First-principles data

Task: estimate the vdW-DF3-opt2 result for Ag6Cu3Al2In (space group No. 12).
Answer: density of states within about 0.4 eV of the Fermi level 0.307 states/eV per atom

Q: What does r2SCAN+rVV10 give for Ba2LaTaO6 (space group No. 148)?
A: The calculated widest gap near the Fermi level is 4.193 eV and the calculated gap between filled and empty levels is 4.193 eV.

Task: estimate the r²SCAN result for Y3PdAuAgIn3 (space group P3).
Answer: lattice constant a 7.852 Å and lattice constant c 3.785 Å

Q: What does HSE06+D3(BJ) give for a nanosheet of TaNi2Te3 (space group No. 11) (1L) (remark: doubtful: it includes the strain energy of another functional's geometry)?
A: The formation energy is -0.24 eV/atom.

Q: What does HSE12s give for a nanosheet of TiS2I2 (space group No. 12) (2 layers thick)?
A: The calculated smallest direct gap is 1.848 eV.

Task: estimate the MACE-MPA-0+D3(BJ) (machine-learned potential) result for a neutral O interstitial in Ca2AlNbO6 (space group P21/c) (40-atom cell, from the pure elements).
Answer: formation energy 1.54 eV

Q: What does MS-B86bl give for Sb2Te3 (space group Fdd2) (remark: doubtful: it relaxed to a cell whose proportions differ from the given one's by over 8%)?
A: The calculated band gap is 0.20 eV.
Experiment gives Sb2Te3 (phase not stated) a band gap of 0.3 eV (thermal gap, slowly crystallized samples; zero gap also reported).

Q: What does r²SCAN give for a neutral Mg vacancy in Mg2Si (space group Fm-3m) (48-atom cell, Si-rich) (remark: doubtful)?
A: The formation energy is 1.70 eV.

Q: What does PBEsol give for a neutral missing Ge atom (V_Ge) (site 5 of 13) in SnGe13 (space group No. 8) (42-site supercell)?
A: The mean outward shift of the defect site's first shell of neighbours is -0.413 Å and the largest shift of a host atom is 0.555 Å.

Q: What does PBEsol give for Ta3VPt12 (space group No. 42)?
A: The density of states within about 0.4 eV of the Fermi level is 0.639 states/eV per atom and the energy of mixing from VPt3 and TaPt3 in the Pmmn structure is 3.927 meV/atom.

Q: What does PET-OMat-S (machine-learned potential) give for BaCaGa6SiGe (space group Amm2)?
A: The shear modulus (Hill average) is 15.97 GPa, the Young's modulus (Hill average) is 43.27 GPa, the highest zone-centre vibration of the computed cell is 289.1 cm⁻¹, the energy of mixing from Ba2Ga6SiGe and Ca2Ga6SiGe in the Amm2 structure is 8.001 meV/atom, the Poisson's ratio (Hill average) is 0.355 and the longitudinal speed of sound in a polycrystal is 3.677 km/s.

Q: What does HSE06 give for the (110) calcium molybdate surface (space group No. 141) (slab thickness = 10.4 Å)?
A: The ionization energy is 8.73 eV.

Q: What does r²SCAN give for a neutral missing Ge atom (V_Ge) (site 3 of 15) in Ge15C (space group No. 1) (32-atom simulation cell, Ge-rich chemical potentials)?
A: The formation energy is 2.41 eV.

Q: What does r²SCAN give for the (101) surface of RhSn4 (space group P4/nbm) (8.5 Å film)?
A: The mean distance to the nearest neighbour is 2.659 Å, the distance between the film's outermost nuclei is 7.100 Å and the shortest distance between two atoms is 2.600 Å.

Task: estimate the PBEsol result for a neutral Al vacancy (site 1 of 4) in In2Al4N3P3 (space group P1) (24-atom cell).
Answer: density of states within about 0.4 eV of the Fermi level 0.134 states/eV per atom

Task: estimate the r²SCAN result for a substitutional Re impurity at the Zr site (Re_Zr) in cubic zirconium vanadate (space group No. 205) (substituted fraction x = 1/4).
Answer: lattice constant a 8.822 Å and change in volume per atom -3.073 %

Q: What does GW (G₀W₀@r2SCAN) give for a slab model of the (10-10) surface of cesium bromide (≈13 Å thick, Cs → Tl substitution at the outermost Cs sites)?
A: The calculated band gap is 6.13 eV.

Task: estimate the TASK result for SrLaBiZrO6 (space group No. 146).
Answer: mean electron effective mass 0.98 m_e

Q: What does DD-r2SCANH give for a substitutional P impurity at the S site (P_S) in RbSO4F (space group No. 2) (x_P = 25%)?
A: The calculated gap between filled and empty levels is 5.244 eV, the net spin moment of the cell is 1 μB and the largest spin moment on one atom is 0.466 μB.

Task: estimate the r²SCAN result for a neutral Au vacancy (site 3 of 5) in Au5Ag (space group Amm2) (36-atom cell).
Answer: density of states within about 0.4 eV of the Fermi level 0.286 states/eV per atom

Task: estimate the r²SCAN result for the (10-11) Mg6Pt2Ag surface (space group No. 164) (slab thickness = 14.4 Å).
Answer: mean distance to the nearest neighbour 2.708 Å, distance between the film's outermost nuclei 14.04 Å and shortest distance between two atoms 2.635 Å

Q: What does PBEsol give for SrCa2In2As4 (space group No. 12)?
A: The volume is 28.4 Å³/atom.

Q: What does r²SCAN give for the (11-20) HfTi2SiC4 surface (space group No. 156) (slab thickness = 6.7 Å)?
A: The surface energy is 1.94 J/m2.

Task: estimate the HISS result for the (100) orthorhombic perovskite sodium iron trifluoride surface (slab thickness = 8.5 Å).
Answer: net magnetic moment 0.80 μB/atom